{"formula": "CH3CHC_ads on molybdenum (110)", "xc": "RPBE//rev-vdW-DF2", "remark": "the same calculation in rev-vdW-DF2 missed its lab check; some starts fell apart, so it may be short-lived", "formation energy (against CH4(g) and H2(g)) [eV]": 2.77}
{"formula": "N on O's site in amorphous In-Ga-Zn oxide (In:Ga:Zn = 1:3:2)", "case": "at an O site originally bonded to Ga at 1.82 Å, Zn at 1.99 Å, Zn at 2.00 Å, Zn at 2.02 Å, Fermi level at the conduction band minimum, against ½N2 and ½O2", "xc": "HSE06 (relaxed in HSE06)", "remark": "a learned potential made the glass; not checked against measurements, and a related check on crystals missed; one site in one model", "formation energy (charge +1) [eV]": 6.11, "formation energy (charge 0) [eV]": 5.00, "formation energy (charge -1) [eV]": 3.58}
{"formula": "an interstitial O2 molecule in amorphous In-Ga-Zn oxide (In:Ga:Zn = 2:1:3)", "case": "at a site beside a void where it rests at charge 0 as a triplet O2 molecule, with O bonded to Zn at 2.32 Å, and O bonded to Zn at 2.35 Å, Fermi level at the conduction band minimum, against O2 gas", "xc": "r²SCAN", "remark": "a learned potential made the glass; not checked against measurements, and a related check on crystals missed; without dispersion; one site in one model; includes a lasting rearrangement of the glass", "formation energy (charge 0) [eV]": 1.40}
{"formula": "Ni(dmap) adsorbed on Al/Ni-terminated NiAl(110)", "case": "dmap: 1-dimethylamino-2-propoxide", "xc": "r²SCAN+rVV10//rev-vdW-DF2", "remark": "the same calculation in rev-vdW-DF2 missed its lab check", "formation energy (against Ni(s), CH4(g), H2O(g), NH3(g) and H2(g)) [eV]": 3.96}
{"formula": "a-Ga-Zn-O (Ga:Zn = 1:2) containing an O_i defect", "case": "peroxide-type site, coordination in charge state 0: O_a (Ga 1.90 Å, Zn 2.08 Å), O_b (Zn 1.92 Å, Zn 1.98 Å), Fermi level: CBM, reference: ½O2", "xc": "HSE06 (relaxed in HSE06)", "remark": "a learned potential made the glass; not checked against measurements, and a related check on crystals missed; one site in one model; a lower form of another sort isn't counted", "formation energy (charge -1) [eV]": -0.12}
{"formula": "one added water molecule (whole or as two hydroxyls) in amorphous In-Zn oxide (In:Zn = 1:3)", "case": "at a site beside a void where it rests at charge 0 as two hydroxyls, with O bonded to Zn at 2.01 Å, Zn at 2.04 Å, Zn at 2.06 Å, and O bonded to Zn at 2.04 Å, Zn at 2.08 Å, Zn at 2.09 Å, Fermi level at the conduction band minimum, against water vapour", "xc": "r²SCAN", "remark": "a learned potential made the glass; not checked against measurements, and a related check on crystals missed; without dispersion; one site in one model", "formation energy (charge 0) [eV]": -1.57}
{"formula": "water interstitial (H2O or 2 OH) in amorphous In-Ga-Zn oxide of atomic ratio In:Ga:Zn = 2:1:2", "case": "mean over sites beside voids, Fermi level at the conduction band minimum, against water vapour", "xc": "HISS", "remark": "a learned potential made the glass; not checked against measurements, and a related check on crystals missed; without dispersion", "formation energy (charge 0, as two hydroxyls) [eV]": -0.83, "formation energy (charge 0, as a whole molecule) [eV]": -0.62}
{"formula": "CHOH on CO/Ru(0001) at a precoverage of 9.8 CO/nm²", "case": "slab area 1.02 × 10⁻¹⁴ cm² per cell", "xc": "optB88-vdW//rev-vdW-DF2", "remark": "the same calculation in rev-vdW-DF2 missed its lab check on clean surfaces", "formation energy (against CH4(g), H2O(g) and H2(g)) [eV]": 0.93}
{"formula": "substitutional F on the O site in amorphous In-Ga-O (In:Ga = 3:1)", "case": "for EF at the conduction band minimum and ½F2 and ½O2 reservoirs, at the oxygen site formerly bound to gallium at 1.84 and 1.98 Å and indium at 2.24 and 2.43 Å", "xc": "HISS", "remark": "a learned potential made the glass; not checked against measurements; one site in one model", "formation energy (charge +1) [eV]": -0.66, "formation energy (charge -1) [eV]": 1.54}
{"formula": "fluorine substituting for oxygen in amorphous indium gallium zinc oxide (In:Ga:Zn = 3:2:1)", "case": "O site with bonds to Ga (1.86, 1.95 Å) and In (2.15 Å) before defect formation, εF at the CBM, μ = ½E(F2) and ½E(O2)", "xc": "HISS", "remark": "a learned potential made the glass; not checked against measurements; one site in one model", "formation energy (charge -1) [eV]": 0.45}
{"formula": "cyclo[CH(SiI)CHCHCHCH] adsorbed on Sc/Si-terminated ScSi(010) (axes c < a < b)", "xc": "RPBE//rev-vdW-DF2", "remark": "the same calculation in rev-vdW-DF2 missed its lab check; some starts fell apart, so it may be short-lived", "formation energy (against HI(g), SiH4(g), CH4(g) and H2(g)) [eV]": 5.29}
{"formula": "AlH2 on Al-terminated gamma-TiAl(110)", "xc": "optB88-vdW//rev-vdW-DF2", "remark": "the same calculation in rev-vdW-DF2 missed its lab check; some starts fell apart, so it may be short-lived", "formation energy (against Al(s) and H2(g)) [eV]": -0.57}
{"formula": "Ta(CH3)F4 adspecies on the Al termination of Al3Ta(110)", "xc": "RPBE//rev-vdW-DF2", "remark": "the same calculation in rev-vdW-DF2 missed its lab check; some starts fell apart, so it may be short-lived", "formation energy (against Ta(s), CH4(g), HF(g) and H2(g)) [eV]": -4.03}
{"formula": "molecular H2 interstitial defect in low-density a-InGaZnO4 (5.24 g/cc)", "case": "mean over positions adjacent to cavities, electron chemical potential at the CBM, measured from H2 gas", "xc": "DD-PBE0", "remark": "a learned potential made the glass; not checked against measurements", "formation energy (charge 0, where H2 stays whole) [eV]": -0.03}
{"formula": "H interstitial near the interface of SiO2 and Si0.5Ge0.5(001) strained to Si", "case": "0.4 Å into the amorphous SiO2 from interface 1, bonded to 1 Si at charge +1, bonded to 1 Si at charge -1, Fermi level at the VBM of Si0.5Ge0.5, against H2 molecules", "xc": "r²SCAN", "remark": "one site in one model; includes a wider rearrangement of the stack; not checked against measurements", "formation energy (charge -1) [eV]": 0.79}
{"formula": "Ti(CH3CH(CH3)O)3(NH) adsorbed on N/Ti-terminated TiN(100)", "xc": "r²SCAN+rVV10//rev-vdW-DF2", "remark": "the same calculation in rev-vdW-DF2 missed its lab check", "formation energy (against Ti(s), CH4(g), H2O(g), NH3(g) and H2(g)) [eV]": -0.51}
{"formula": "Mo(cyclo[CCHCHCHCHCH]) adsorbed on Mo/Si-terminated tetragonal MoSi2(110)", "xc": "rev-vdW-DF2", "remark": "this method missed its lab check", "formation energy (against Mo(s), CH4(g) and H2(g)) [eV]": 6.50}
{"formula": "interstitial carbon near the interfaces of SiO2 on the polar basal faces of 4H-SiC", "case": "0.6 Å into the amorphous SiO2 from interface 2, the C face, (000-1), of 4H-SiC against SiO2, bonded to 1 C + 2 O at charge +2, bonded to 1 C + 1 H + 1 O + 1 Si at charge -2, Fermi level at the VBM of 4H-SiC, against graphite", "xc": "r²SCAN", "remark": "one site in one model; includes a wider rearrangement of the stack; not checked against measurements", "formation energy (charge +1) [eV]": 1.85, "formation energy (charge 0) [eV]": 1.83, "formation energy (charge -1) [eV]": 4.90}
{"formula": "CH2C(O)CHCO_ads on nickel (111)", "xc": "RPBE//rev-vdW-DF2", "remark": "the same calculation in rev-vdW-DF2 missed its lab check", "formation energy (against CH4(g), H2O(g) and H2(g)) [eV]": 7.02}
{"formula": "self-trapped holes (a peroxide at charge +2) in amorphous Ga-Zn oxide (Ga:Zn = 1:1)", "case": "on atoms within a few Å of an O site at the top of the valence band, originally bonded to Zn at 1.86 Å, Ga at 1.97 Å, Zn at 2.01 Å, Zn at 2.01 Å, Fermi level at the conduction band minimum, against the perfect film", "xc": "DD-PBE0", "remark": "a learned potential made the glass; not checked against measurements, and a related check on crystals missed; one site in one model", "formation energy (charge +2) [eV]": 4.65}
{"formula": "cyclo[CCCHCHCHCH] on the Si termination of tetragonal WSi2(112)", "xc": "rev-vdW-DF2", "remark": "this method missed its lab check", "formation energy (against CH4(g) and H2(g)) [eV]": 6.39}
{"formula": "SiH2OCH(CH2N(CH3)2)(CH3)(ads) on Ni2Si(100) with Ni surface termination (δ phase, axis convention b < a < c)", "xc": "optB88-vdW//rev-vdW-DF2", "remark": "the same calculation in rev-vdW-DF2 missed its lab check", "formation energy (against CH4(g), NH3(g), H2O(g), SiH4(g) and H2(g)) [eV]": 0.90}
{"formula": "atomic O adsorbed on Ir(211)", "xc": "RPBE//rev-vdW-DF2", "remark": "the same calculation in rev-vdW-DF2 missed its lab check", "formation energy (against H2O(g) and H2(g)) [eV]": 0.08}
{"formula": "self-trapped holes (a peroxide at charge +2) in amorphous In-Ga oxide (In:Ga = 1:2)", "case": "on atoms within a few Å of an O site at the top of the valence band, originally bonded to Ga at 1.95 Å, In at 2.14 Å, In at 2.23 Å, Fermi level at the conduction band minimum, against the perfect film", "xc": "r²SCAN", "remark": "a learned potential made the glass; not checked against measurements, and a related check on crystals missed; a single hole may be bound too weakly; one site in one model", "formation energy (charge +1) [eV]": 1.33}
{"formula": "near-interface V_O, monoclinic HfO2(001) on amorphous SiO2", "case": "3.5 Å into the monoclinic HfO2 from interface 2, at a site bonded to 3 Hf, Fermi level at the VBM of monoclinic HfO2, against O2 molecules", "xc": "HISS", "remark": "one site in one model; a nearby site is lower; a lower state of another sort isn't counted; not checked against measurements", "formation energy (charge +1) [eV]": 2.15}
{"formula": "Cl on O's site in amorphous In-Ga-Zn oxide (In:Ga:Zn = 2:2:1)", "case": "at an O site originally bonded to In at 2.12 Å, Zn at 2.13 Å, In at 2.19 Å, In at 2.25 Å, Fermi level at the conduction band minimum, against ½Cl2 and ½O2", "xc": "HISS", "remark": "a learned potential made the glass; not checked against measurements; one site in one model; includes a lasting rearrangement of the glass", "formation energy (charge -1) [eV]": 3.38}
{"formula": "a-In-Ga-O (In:Ga = 1:5) containing an Cl_i defect", "case": "relative to ½Cl2 with EF at the conduction band minimum, for a site whose q = -1 configuration is chloride, Cl bridging In at 2.55 Å and Ga at 2.65 Å", "xc": "HSE", "remark": "a learned potential made the glass; not checked against measurements; one site in one model", "formation energy (charge -1) [eV]": -0.44}
{"formula": "amorphous In-Zn-O (In:Zn = 2:1) containing one interstitial N2 molecule", "case": "mean over positions adjacent to cavities, electron chemical potential at the CBM, measured from N2 gas", "xc": "HSE", "remark": "a learned potential made the glass; not checked against measurements; without dispersion", "formation energy (charge 0) [eV]": 1.53}
{"formula": "OSiO_ads on rhodium (211)", "xc": "r²SCAN+rVV10//rev-vdW-DF2", "remark": "the same calculation in rev-vdW-DF2 missed its lab check; the slab's lower magnetic state isn't used", "formation energy (against H2O(g), SiH4(g) and H2(g)) [eV]": -3.13}
{"formula": "interstitial O near the interface of amorphous SiO2 on amorphous InGaZnO4 (model 2)", "case": "1.1 Å into the amorphous InGaZnO4 from interface 2, bonded to 2 In + 1 Zn at charge +2, bonded to 2 In + 1 Zn at charge -2, Fermi level at the VBM of amorphous InGaZnO4, against O2 molecules", "xc": "r²SCAN", "remark": "one site in one model; the defect moves or rebonds away from this site; not checked against measurements", "formation energy (charge +1) [eV]": 0.02, "formation energy (charge 0) [eV]": 0.28}
{"formula": "CH2CH2OH_ads on tungsten (110)", "xc": "rev-vdW-DF2", "remark": "this method missed its lab check", "formation energy (against CH4(g), H2O(g) and H2(g)) [eV]": 0.83}
{"formula": "CH3CH(CH3)O adspecies on the Al termination of Al3Ti(110)", "xc": "RPBE//rev-vdW-DF2", "remark": "the same calculation in rev-vdW-DF2 missed its lab check", "formation energy (against CH4(g), H2O(g) and H2(g)) [eV]": 1.75}